Computed values

Formula  Space group  System  Theory  Remark  Result
S + Cr system (two neutral atoms in free space)  -  lowest electronic state found, relative to the separate atoms  scalar-relativistic PBE0  not checked against measurements  pair interaction energy at an interatomic distance of 0.2 Å 7413.1 eV; pair interaction energy at an interatomic distance of 0.25 Å 4749.9 eV; pair interaction energy at an interatomic distance of 0.3 Å 3120.0 eV; pair interaction energy at an interatomic distance of 0.35 Å 2120.0 eV; pair interaction energy at an interatomic distance of 0.4 Å 1496.5 eV; pair interaction energy at an interatomic distance of 0.45 Å 1083.5 eV
a-InGaZnO4 (low density, 4.75 g/cc)  -  O atom (bonded to 2 In and 1 Ga at 1.83 to 2.25 Å), defect-free, quenched sample 5  DFT (r2SCAN)  such values missed their lab check; a learned potential made the glass  ¹⁷O quadrupolar coupling constant C_Q -3.63 MHz; asymmetry parameter of the nuclear quadrupole interaction 0.85
boron nitride (BN)  #216  slip by 1/6[11-2] on the (111) plane, in the glide set, under 2% compressive biaxial strain in the plane  HSE06 on r2SCAN geometries  not checked against measurements  unstable SFE with out-of-plane relaxation only 4274 mJ/m²; GSFE at full slip (normal relaxation only) 154 mJ/m²
Sc2BC2  #139  r2SCAN structure  r2SCAN + Boltzmann transport with a constant mean free path  this method missed its lab check; the bands' parts of the mean Hall coefficient nearly cancel, so unequal scattering could change even its sign  1/(e·abs(mean RH)) at 295 K 25.2 ×10²² cm⁻³; μH(295 K) per nm of mean free path 0.159 cm² V⁻¹ s⁻¹
a-Al2O3 surface, no adsorbates  -  reaction Al* + 3 H(Me2amd)(g) → Al vacancy holding 3 H + Al(Me2amd)3(g) (Me2amd = N,N'-dimethylacetamidinate) at a top Al atom (originally bonded to 3 O), 1.11 nm² cell  HSE06-D3(BJ)//r2SCAN+rVV10  r2SCAN+rVV10 missed its lab check on which materials etch; one patch of a glass that a learned potential made  energy of the overall reaction per atom removed -1.73 eV
3C-SiC  F-43m  O on C's site next to a vacancy of Si, 3C polytype, charge +1, spin 3/2, about C3v symmetry, nucleus: Si with 4 C at 1.88 to 1.89 Å, 4.61 Å from the atom with the most spin, mean of 6 alike  hybrid DFT (HSE06)  a state with opposed spins is lower; not HSE06's ground state; the isotropic part lacks core polarization  ²⁹Si principal hyperfine coupling constant (smallest in magnitude) -1.70 MHz; median-magnitude eigenvalue of A(²⁹Si) -1.76 MHz; silicon-29 hyperfine interaction along the principal axis of strongest coupling -3.05 MHz
Au_6 on bare Si(100)-p(2×2) featuring buckled surface dimers, no passivation  -  lowest form found, unreacted with the surface  HSE06+D3(BJ)//r2SCAN+rVV10  the same calculation in r2SCAN+rVV10 missed its lab check; may include a change of the surface itself; a larger cell may hold a lower, longer shape; rests on an intact structure that is metastable against reacting with the surface; the program warned about an electronic state  energy gain per atom on clustering of isolated adatoms (positive if clustering is favourable) 0.17 eV
a-TiO2 slab with 4.1 surface OH per nm²  -  reaction O-H* + Ru(tmm)(CO)3 → O-Ru(CO)3(tmm·H)* (Ru(tmm)(CO)3 = tricarbonyl(trimethylenemethane)ruthenium), 1.46 nm² cell, gas at 10 Pa  transition-state theory on r2SCAN+rVV10  this method missed its lab check on sticking probabilities; one patch of a glass that a learned potential made; the product can fall back, so it assumes a further step that takes 1 s  log10(r_net / s⁻¹) per site at 150 °C, competing reactions neglected -4.9; log10(r_net / s⁻¹) per site at 250 °C, competing reactions neglected -4.3; log10(r_net / s⁻¹) per site at 350 °C, competing reactions neglected -5.4; log10(r_net / s⁻¹) per site at 450 °C, competing reactions neglected -6.6
RuO4 on amorphous SiO2 carrying OSiMe3 and OH at 2.1 and 2.1 per nm², respectively  -  coverage 0.69 per nm², intact  rev-vdW-DF2//r2SCAN+rVV10  not checked against measurements; distant slab atoms move, so it may depend on the cell's size; one small patch, and a learned potential made the glass; the surface is metastable, as it has a lower form; at best metastable, as a reacted form is lower in r2SCAN+rVV10  adsorption energy (negative if bound) -0.41 eV
O interstitial in amorphous Ga2O3  -  at a site where it rests at charge 0 as a peroxide ion, with O bonded to Ga at 1.89 Å, Ga at 2.02 Å, and O bonded to Ga at 1.88 Å, Ga at 2.05 Å  HISS  a learned potential made the glass; not checked against measurements, and a related check on crystals missed; a single hole may be bound too weakly; one site in one model  defect correlation energy U_eff -1.15 eV
gas-phase ion-pair formation e⁻ + ZnMe(O2CH) → Zn(O2CH)⁻ (rearranged) + CH3⁺ + e⁻  -  -  B2GP-PLYP-D3(BJ)//ωB97X-D3(BJ)  not checked against measurements  thermochemical threshold at 0 K 10.89 eV
oxygen vacancy defect in a monoclinic-phase HfO2(010) capacitor with top and bottom TiN(001) electrodes and 3.7 more oxygen atoms per nm²  -  4.7 Å from the electrode's outer plane at interface 1, in the monoclinic HfO2, at a site bonded to 3 Hf, 9.4×10¹³ per cm²  hybrid DFT (HSE06)  one site in one model  defect-to-electrode electron transfer (Bader charge analysis) 1.13; closest Hf-Hf approach across the vacancy 3.53 Å